BaAgCu₂Cl₆ (P1̄)
functional: r2SCAN+rVV10
average volume per atom: 24.2 Å³ per atom

Na₂ZnS₂ (P2₁/c)
functional: r2SCAN meta-GGA
average volume per atom: 21.1 Å³ per atom

Na₃EuTi₂Nb₂O₁₂ (P1)
functional: r2SCAN meta-GGA
average volume per atom: 11.5 Å³ per atom

Hf2CrAl3 (R-3m)
functional: r2SCAN meta-GGA
average volume per atom: 17.1 Å³ per atom